Computed values

α-quartz SiO2(0001) with 9.7 geminal silanols per nm², F atom (bonded to Si; one of 2 alike) of intact adsorbed SiF2, coverage 0.70 per nm²; r2SCAN on r2SCAN+rVV10 geometries; Bader charge of F (ground state) -0.87 e; Bader charge of F (with the core hole, counting its charge) -0.05 e; adsorbate's gain of Bader electrons with the core hole (which overstates the charge transfer) 0.09; range of the initial-state F 1s shifts over the like atoms (highest less lowest) 0.30 eV
bare InP(110), F atom (bonded to P of the surface; one of 2 alike) of reacted NF3 (split into N (on In and P), 2 × F (on P) and F (on In)), coverage 0.68 per nm²; r2SCAN on r2SCAN+rVV10 geometries (remark: other products may be lower); Bader charge of F (ground state) -0.84 e; Bader charge of F (with the core hole, counting its charge) -0.07 e; adsorbate's gain of Bader electrons with the core hole (which overstates the charge transfer) 0.18; range of the initial-state F 1s shifts over the like atoms (highest less lowest) 0.08 eV
pristine hexagonal La2O3(0001), F atom (bonded to C, and to La of the surface) of intact adsorbed hexafluoroacetylacetone (enol), coverage 0.83 per nm²; r2SCAN on r2SCAN+rVV10 geometries (remark: a little less sure, as it converged slowly); Bader charge of F (with the core hole, counting its charge) 0.04 e; adsorbate's gain of Bader electrons with the core hole (which overstates the charge transfer) 0.11
clean anatase TiO2(101) surface, F atom (in F3Si; bonded to Si, and to Ti of the surface) of reacted SiF4 (split into F3Si (on O and Ti) and F (on Ti)), coverage 0.86 per nm²; r2SCAN on r2SCAN+rVV10 geometries (remark: other products may be lower); Bader charge of F (ground state) -0.84 e; Bader charge of F (with the core hole, counting its charge) -0.03 e; adsorbate's gain of Bader electrons with the core hole (which overstates the charge transfer) 0.13
Os (P63/mmc), interstitial F at the I2 stacking fault on (0001); r²SCAN; Bader charge of F (on the lowest site in the fault) -0.72 e; distance from F to its nearest atom (on the lowest site in the fault) 1.995 Å; Bader charge of F (far from the fault) -0.72 e; distance from F to its nearest atom (far from the fault) 1.937 Å; relaxation volume (far from the fault) 13.0 Å³
amine-functionalized monoclinic HfO2(001) bearing 3.8 bridging NH2 and 3.8 bridging OH groups per square nanometer, F atom (bonded to Si; one of 2 alike) of intact adsorbed SiF4, coverage 0.95 per nm²; r2SCAN on r2SCAN+rVV10 geometries (remark: the surface is metastable, as it has a lower form); Bader charge of F (ground state) -0.85 e; Bader charge of F (with the core hole, counting its charge) -0.02 e; adsorbate's gain of Bader electrons with the core hole (which overstates the charge transfer) 0.12; range of the initial-state F 1s shifts over the like atoms (highest less lowest) 0.21 eV
AlN(0001) surface with three F atoms per four surface Al atoms, surface F atom (bonded to Al; 0.1 Å below the adsorbate-free surface's top heavy atom; one of 4 alike) beside intact adsorbed PH3, coverage 1.00 per nm²; r2SCAN on r2SCAN+rVV10 geometries (remark: the slab has an unscreened polarization field; a bond of the surface opens); Bader charge of F (ground state) -0.86 e; Bader charge of F (with the core hole, counting its charge) -0.01 e; range of the initial-state F 1s shifts over the like atoms (highest less lowest) 0.58 eV
hexagonal ZrB2 (P6/mmm), one F atom captured by the B monovacancy, F next to 3 Zr and 4 B; r²SCAN; Bader charge of F -0.84 e; Bader volume of F 7.9 Å³
pristine TiN(100), F atom (bonded to C, and to Ti of the surface) of intact adsorbed CH3F, coverage 0.86 per nm²; r2SCAN on r2SCAN+rVV10 geometries; Bader charge of F (ground state) -0.69 e; Bader charge of F (with the core hole, counting its charge) -0.05 e; adsorbate's gain of Bader electrons with the core hole (which overstates the charge transfer) 0.66
pristine GaN(10-10), F atom (bonded to Mo; F-Mo 1.82 Å; one of 2 alike) of intact adsorbed MoF6, coverage 1.01 per nm²; r2SCAN on r2SCAN+rVV10 geometries (remark: less sure, as electrons probably drifted into a level that the hole pulls down); Bader charge of F (with the core hole, counting its charge) 0.05 e; adsorbate's gain of Bader electrons with the core hole (which overstates the charge transfer) 0.44